Formula & Case & Functional & Remark & Mean bond distance of the stretching bonds [Å] & Bond-projected interatomic force constant in Cartesian coordinates [eV/Å²] \\
\hline
(101) surface of α-cristobalite SiO$_{2}$ with 4.9 Q³ silanols/nm² & band of the Si-O stretch of OH bonded to Si (the 3rd highest in wavenumber of 3 such; one mode per cell) at the reacting site after the step O-H* + Si(nPr)(OMe)3 → O-Si(OMe)3* + C3H8, A$_{cell}$ = 1.6 nm² & r2SCAN+rVV10 & the product may have lower forms & 1.631 & 25.8 \\